[HSE06 ΔSCF on r2SCAN geometries] low-density amorphous InGaZnO4 (4.75 g/cm³), O atom (neighbours Ga at 1.85 Å (which has 5 O), Ga at 1.90 Å (5 O), Ga at 1.91 Å (5 O)), defect-free, quenched sample 5 (remark: not checked against measurements; a learned potential made the glass): core-level O 1s binding-energy shift (relative to its element's mean in the defect-free film) = -0.19 eV
[DD-PBE0 on HSE06 geometries] wurtzite GaN (P63mc), Mn on Ga's site, charge -1, spin 5/2, about C3v symmetry, nucleus: Ga with 4 N at 1.91 to 1.97 Å, 3.18 Å from the atom with the most spin, mean of 3 alike (remark: the isotropic part lacks core polarization): isotropic ⁶⁹Ga hyperfine coupling a = 8.09 MHz, axial ⁶⁹Ga hyperfine coupling b (A∥ = a + 2b) = 0.60 MHz
[r2SCAN+rVV10] amorphous Al2O3 with 7.2 OH per nm², reaction [C6H6N]* + Mo(CO)6 → [C6H6N]Mo(CO)5* + CO at a full inhibitor layer of aniline (bound by aniline + OH* → C6H6N* + H2O; 4.5 per nm²), less one molecule per cell,, 1.11 nm² cell (remark: not checked against measurements; one patch of a glass that a learned potential made; the slab has a lower form): transition-state energy (relative to the separated reactants) = 1.17 eV, activation barrier (from the adsorbed state) = 1.65 eV, reaction energy (from the separated reactants to the adsorbed products) = 0.49 eV, reaction energy (from the separated reactants to the separated products) = 0.50 eV
[r2SCAN+rVV10] amorphous SiCN:H dielectric whose H atomic fraction is 21% (represented by Si46N32C26H28), reaction Si-H + HF → Si-F + H2 of one molecule with one Si-H bond, at one 1.48 Å bond picked for a low product, with the attacked Si bonded to 1 H and 3 N, and the leaving H to 1 Si (remark: barely checked against measurements; the glass is a bond-switching model; this glass's gap and easiest reactions may be those of defects; probably about 0.2 eV too low, to judge by coupled cluster on molecules): transition-state energy (relative to the free gas and the empty glass) = 1.18 eV, activation barrier (from the molecule's lowest state beside the bond) = 1.68 eV
[LAK + Landauer transport] Σ3 asymmetric tilt grain boundary with (22-1) and (001) boundary planes about the [1-10] axis in CsCl-type IrAl (remark: the same calculation in r2SCAN missed its lab check on pure metals' clean boundaries): specific resistance = 12.2 fΩ m², mean electron reflection probability (incident from the (22-1) grain) = 77.4 %, mean electron reflection probability (incident from the (001) grain) = 78.1 %, Landauer conductance per area = 0.06374 ×10¹⁵ S/m²
[B2GP-PLYP-D3(BJ)//ωB97X-D3(BJ)] electron-impact dissociative attachment of COS gas forming CO and S⁻ (remark: not checked against measurements): thermochemical threshold energy at 0 K = 1.21 eV
[HSE06 hybrid DFT] O2 Zr1 (#137), manganese substitutional on zirconium (Mn_Zr) (remark: this charge state isn't settled): distance from the Mn atom to its nearest neighbour, O (charge -3) = 2.11 Å, displacement of the Mn atom from the lattice site (charge -3) = 0.02 Å
[r2SCAN-D4//PBE0-D3(BJ)] gas-phase reaction SiH3Cl + H2O → SiH3(OH) + HCl (remark: not checked against measurements; the barrier from the reactants' complex may be much higher): activation enthalpy at 298 K (one step, from separated reactants) = 74.3 kJ/mol